PBE0-D3(BJ)//ωB97X-D3(BJ) predicts that the gas-phase dissociation PH(NHMe)2 → P(NHMe)2 + H (remark: not checked against measurements) has a bond dissociation energy at 0 K of 3.16 eV.
r2SCAN-D4//ωB97X-D3(BJ) gives the gas-phase dissociation SbPhCl2 → SbPhCl + Cl (remark: not checked against measurements) a bond dissociation energy at 0 K of 3.36 eV.
PBE0-D3(BJ)//ωB97X-D3(BJ) predicts that C3F6 → CF3CFCF + F (gas phase) (parent molecule: hexafluoropropene) (remark: not checked against measurements) has a bond dissociation energy at 0 K of 5.33 eV.
B2GP-PLYP-D3(BJ)//ωB97X-D3(BJ) predicts that Ge2H6 → GeH2(GeH3) + H (gas phase) (remark: not checked against measurements) has a bond dissociation energy at 0 K of 3.42 eV.
r2SCAN-D4//ωB97X-D3(BJ) predicts that the gas-phase dissociation ZnMeF → ZnMe + F (remark: not checked against measurements) has a bond dissociation energy at 0 K of 5.49 eV.
PBE0-D3(BJ)//ωB97X-D3(BJ) predicts that PbOCl2 → PbOCl + Cl (gas phase) (remark: not checked against measurements) has a bond dissociation energy at 0 K of 1.59 eV.
PBE0-D3(BJ)//ωB97X-D3(BJ) gives CFClI → CFI + Cl (gas phase) (remark: not checked against measurements) a bond dissociation energy at 0 K of 2.96 eV.
PBE0-D3(BJ)//ωB97X-D3(BJ) gives the gas-phase dissociation CoCl2(SMe2) → CoCl(SMe2) + Cl (remark: not checked against measurements) a bond dissociation energy at 0 K of 3.70 eV.
ωB97M-V//ωB97X-D3(BJ) predicts that the gas-phase dissociation MoO2(OH) → MoO2 + OH (remark: not checked against measurements) has a bond dissociation energy at 0 K of 4.85 eV.
r2SCAN-D4//ωB97X-D3(BJ) gives vapor-phase CF3CF=CHF splitting into neutral CF3CFCH and F fragments (parent molecule: (Z)-1,2,3,3,3-pentafluoropropene) (remark: not checked against measurements) a bond dissociation energy at 0 K of 5.10 eV.
r2SCAN-D4//ωB97X-D3(BJ) gives the gas-phase dissociation ScCl2(NEtMe) → ScCl(NEtMe) + Cl (remark: not checked against measurements) a bond dissociation energy at 0 K of 5.32 eV.
B2GP-PLYP-D3(BJ)//ωB97X-D3(BJ) predicts that the reaction FeF2(CO)(g) → FeF2(g) + CO(g) (remark: not checked against measurements) has a bond dissociation energy at 0 K of 0.42 eV.